Computed values

Crystal & System & Theory & Remark & Result \\
\hline
single gas-phase pair of neutral Al and Sr atoms & lowest-energy electronic solution found, interaction potential in units of the bare nucleus–nucleus Coulomb energy & scalar-relativistic r²SCAN & not checked against measurements & ratio of the interatomic potential to the unscreened nuclear Coulomb repulsion at 0.5 Å 0.0723; ratio of the interatomic potential to the unscreened nuclear Coulomb repulsion at 0.6 Å 0.0491; ratio of the interatomic potential to the unscreened nuclear Coulomb repulsion at 0.7 Å 0.0344; ratio of the interatomic potential to the unscreened nuclear Coulomb repulsion at 0.8 Å 0.0254; ratio of the interatomic potential to the unscreened nuclear Coulomb repulsion at 0.9 Å 0.0195; ratio of the interatomic potential to the unscreened nuclear Coulomb repulsion at 1 Å 0.0151 \\
single gas-phase pair of neutral La and Bi atoms & lowest-energy electronic solution found, interaction potential in units of the bare nucleus–nucleus Coulomb energy & scalar-relativistic r²SCAN & not checked against measurements & ratio of the interatomic potential to the unscreened nuclear Coulomb repulsion at 0.4 Å 0.0571; ratio of the interatomic potential to the unscreened nuclear Coulomb repulsion at 0.45 Å 0.0453; ratio of the interatomic potential to the unscreened nuclear Coulomb repulsion at 0.5 Å 0.0366; ratio of the interatomic potential to the unscreened nuclear Coulomb repulsion at 0.6 Å 0.0241; ratio of the interatomic potential to the unscreened nuclear Coulomb repulsion at 0.7 Å 0.0163; ratio of the interatomic potential to the unscreened nuclear Coulomb repulsion at 0.8 Å 0.0115 \\
single gas-phase pair of neutral Co and Au atoms & lowest-energy electronic solution found, interaction potential in units of the bare nucleus–nucleus Coulomb energy & scalar-relativistic r²SCAN & not checked against measurements & ratio of the interatomic potential to the unscreened nuclear Coulomb repulsion at 0.8 Å 0.0113; ratio of the interatomic potential to the unscreened nuclear Coulomb repulsion at 0.9 Å 0.00763 \\
single gas-phase pair of neutral Te and Xe atoms & lowest-energy electronic solution found, interaction potential in units of the bare nucleus–nucleus Coulomb energy & scalar-relativistic r²SCAN & not checked against measurements & ratio of the interatomic potential to the unscreened nuclear Coulomb repulsion at 0.35 Å 0.0870; ratio of the interatomic potential to the unscreened nuclear Coulomb repulsion at 0.4 Å 0.0698; ratio of the interatomic potential to the unscreened nuclear Coulomb repulsion at 0.45 Å 0.0564; ratio of the interatomic potential to the unscreened nuclear Coulomb repulsion at 0.5 Å 0.0463; ratio of the interatomic potential to the unscreened nuclear Coulomb repulsion at 0.6 Å 0.0310; ratio of the interatomic potential to the unscreened nuclear Coulomb repulsion at 0.7 Å 0.0217 \\
an isolated pair of neutral Pt and Au atoms & lowest electronic state found, the interaction energy over the bare nuclei's repulsion & scalar-relativistic r²SCAN & not checked against measurements & ratio of the interatomic potential to the unscreened nuclear Coulomb repulsion at 1 Å 0.00388; ratio of the interatomic potential to the unscreened nuclear Coulomb repulsion at 1.1 Å 0.00269 \\
single gas-phase pair of neutral Al and Ca atoms & lowest-energy electronic solution found, interaction potential in units of the bare nucleus–nucleus Coulomb energy & scalar-relativistic r²SCAN & not checked against measurements & ratio of the interatomic potential to the unscreened nuclear Coulomb repulsion at 0.15 Å 0.373; ratio of the interatomic potential to the unscreened nuclear Coulomb repulsion at 0.2 Å 0.286; ratio of the interatomic potential to the unscreened nuclear Coulomb repulsion at 0.25 Å 0.225; ratio of the interatomic potential to the unscreened nuclear Coulomb repulsion at 0.3 Å 0.183; ratio of the interatomic potential to the unscreened nuclear Coulomb repulsion at 0.35 Å 0.154; ratio of the interatomic potential to the unscreened nuclear Coulomb repulsion at 0.4 Å 0.126 \\
single gas-phase pair of neutral Rh and Xe atoms & lowest-energy electronic solution found, interaction potential in units of the bare nucleus–nucleus Coulomb energy & scalar-relativistic r²SCAN & not checked against measurements & ratio of the interatomic potential to the unscreened nuclear Coulomb repulsion at 0.35 Å 0.0905; ratio of the interatomic potential to the unscreened nuclear Coulomb repulsion at 0.4 Å 0.0716; ratio of the interatomic potential to the unscreened nuclear Coulomb repulsion at 0.45 Å 0.0583; ratio of the interatomic potential to the unscreened nuclear Coulomb repulsion at 0.5 Å 0.0482; ratio of the interatomic potential to the unscreened nuclear Coulomb repulsion at 0.6 Å 0.0329; ratio of the interatomic potential to the unscreened nuclear Coulomb repulsion at 0.7 Å 0.0222 \\
an isolated pair of neutral C and Tl atoms & lowest electronic state found, the interaction energy over the bare nuclei's repulsion & scalar-relativistic r²SCAN & not checked against measurements; lacks spin-orbit coupling, which matters here & ratio of the interatomic potential to the unscreened nuclear Coulomb repulsion at 0.8 Å 0.0175; ratio of the interatomic potential to the unscreened nuclear Coulomb repulsion at 0.9 Å 0.0121; ratio of the interatomic potential to the unscreened nuclear Coulomb repulsion at 1 Å 0.00835; ratio of the interatomic potential to the unscreened nuclear Coulomb repulsion at 1.1 Å 0.00574; ratio of the interatomic potential to the unscreened nuclear Coulomb repulsion at 1.2 Å 0.00386; ratio of the interatomic potential to the unscreened nuclear Coulomb repulsion at 1.3 Å 0.00251 \\
single gas-phase pair of neutral K and Pt atoms & lowest-energy electronic solution found, interaction potential in units of the bare nucleus–nucleus Coulomb energy & scalar-relativistic r²SCAN & not checked against measurements & ratio of the interatomic potential to the unscreened nuclear Coulomb repulsion at 0.7 Å 0.0216; ratio of the interatomic potential to the unscreened nuclear Coulomb repulsion at 0.8 Å 0.0146; ratio of the interatomic potential to the unscreened nuclear Coulomb repulsion at 0.9 Å 0.00987 \\
single gas-phase pair of neutral Ni and Kr atoms & lowest-energy electronic solution found, interaction potential in units of the bare nucleus–nucleus Coulomb energy & scalar-relativistic r²SCAN & not checked against measurements & ratio of the interatomic potential to the unscreened nuclear Coulomb repulsion at 2 Å 0.000144; ratio of the interatomic potential to the unscreened nuclear Coulomb repulsion at 2.2 Å 6.09e-05; ratio of the interatomic potential to the unscreened nuclear Coulomb repulsion at 2.4 Å 2.27e-05; ratio of the interatomic potential to the unscreened nuclear Coulomb repulsion at 2.6 Å 7.53e-06; ratio of the interatomic potential to the unscreened nuclear Coulomb repulsion at 2.8 Å 1.06e-06 \\
single gas-phase pair of neutral Te and Tl atoms & lowest-energy electronic solution found, interaction potential in units of the bare nucleus–nucleus Coulomb energy & scalar-relativistic r²SCAN & not checked against measurements & ratio of the interatomic potential to the unscreened nuclear Coulomb repulsion at 0.4 Å 0.0594; ratio of the interatomic potential to the unscreened nuclear Coulomb repulsion at 0.45 Å 0.0469; ratio of the interatomic potential to the unscreened nuclear Coulomb repulsion at 0.5 Å 0.0379; ratio of the interatomic potential to the unscreened nuclear Coulomb repulsion at 0.6 Å 0.0256; ratio of the interatomic potential to the unscreened nuclear Coulomb repulsion at 0.7 Å 0.0174; ratio of the interatomic potential to the unscreened nuclear Coulomb repulsion at 0.8 Å 0.0120 \\
single gas-phase pair of neutral Zn and Pd atoms & lowest-energy electronic solution found, interaction potential in units of the bare nucleus–nucleus Coulomb energy & scalar-relativistic r²SCAN & not checked against measurements & ratio of the interatomic potential to the unscreened nuclear Coulomb repulsion at 0.3 Å 0.131; ratio of the interatomic potential to the unscreened nuclear Coulomb repulsion at 0.35 Å 0.102; ratio of the interatomic potential to the unscreened nuclear Coulomb repulsion at 0.4 Å 0.0812; ratio of the interatomic potential to the unscreened nuclear Coulomb repulsion at 0.45 Å 0.0658; ratio of the interatomic potential to the unscreened nuclear Coulomb repulsion at 0.5 Å 0.0529; ratio of the interatomic potential to the unscreened nuclear Coulomb repulsion at 0.6 Å 0.0331 \\
an isolated pair of neutral O and V atoms & lowest electronic state found, the interaction energy over the bare nuclei's repulsion & scalar-relativistic r²SCAN & not checked against measurements & ratio of the interatomic potential to the unscreened nuclear Coulomb repulsion at 0.4 Å 0.121; ratio of the interatomic potential to the unscreened nuclear Coulomb repulsion at 0.45 Å 0.0995; ratio of the interatomic potential to the unscreened nuclear Coulomb repulsion at 0.5 Å 0.0805; ratio of the interatomic potential to the unscreened nuclear Coulomb repulsion at 0.6 Å 0.0507 \\
single gas-phase pair of neutral O and Fe atoms & lowest-energy electronic solution found, interaction potential in units of the bare nucleus–nucleus Coulomb energy & scalar-relativistic r²SCAN & not checked against measurements & ratio of the interatomic potential to the unscreened nuclear Coulomb repulsion at 0.4 Å 0.113; ratio of the interatomic potential to the unscreened nuclear Coulomb repulsion at 0.45 Å 0.0900; ratio of the interatomic potential to the unscreened nuclear Coulomb repulsion at 0.5 Å 0.0700; ratio of the interatomic potential to the unscreened nuclear Coulomb repulsion at 0.6 Å 0.0424; ratio of the interatomic potential to the unscreened nuclear Coulomb repulsion at 0.7 Å 0.0262; ratio of the interatomic potential to the unscreened nuclear Coulomb repulsion at 0.8 Å 0.0166 \\
an isolated pair of neutral Ag and Tl atoms & lowest electronic state found, the interaction energy over the bare nuclei's repulsion & scalar-relativistic r²SCAN & not checked against measurements; lacks spin-orbit coupling, which matters here & ratio of the interatomic potential to the unscreened nuclear Coulomb repulsion at 2 Å 8.74e-05; ratio of the interatomic potential to the unscreened nuclear Coulomb repulsion at 2.2 Å -1.5e-05; ratio of the interatomic potential to the unscreened nuclear Coulomb repulsion at 2.4 Å -6.47e-05 \\
an isolated pair of neutral Rb and Tl atoms & lowest electronic state found, the interaction energy over the bare nuclei's repulsion & scalar-relativistic r²SCAN & not checked against measurements; lacks spin-orbit coupling, which matters here & ratio of the interatomic potential to the unscreened nuclear Coulomb repulsion at 3 Å -1.74e-05 \\